At the r²SCAN level, ordered In0.5Al0.5Sb0.5As0.5 [R3m] shows a density of 4.857 g/cm^3, an average distance from each atom to its closest neighbor of 2.634 Å, a lattice parameter along the a axis of 4.334 Å, a unit cell dimension c of 42.68 Å and an avg. NN distance at the Sb site (4 neighbors) of 2.695 Å.
According to r²SCAN, Al8N2AsP3Sb2 [C2] has a density of 3.540 g/cm^3, an average distance from each atom to its closest neighbor of 2.144 Å, a lattice parameter along the a axis of 7.677 Å, a b of 10.43 Å, a unit cell dimension c of 7.681 Å and a conventional-cell β of 90.00 °.
According to r²SCAN, MnAgPO5 [P-1] has a density of 5.221 g/cm^3, an average distance from each atom to its closest neighbor of 1.700 Å, a lattice parameter along the a axis of 5.371 Å, a b of 5.378 Å, a unit cell dimension c of 6.911 Å and an avg. NN distance at the Ag site (6 neighbors) of 2.435 Å.
At the r²SCAN level, AlRuLa [C2/m] shows a density of 6.664 g/cm^3, a lattice parameter along the a axis of 11.27 Å, a b of 4.732 Å, a unit cell dimension c of 5.161 Å, a conventional-cell β of 104.7 ° and an avg. NN distance at the Ru site (7 neighbors) of 2.730 Å.